DFT results

GaNa3P2 in Ibam, No. 72 by HSE => calculated min. direct gap 2.05 eV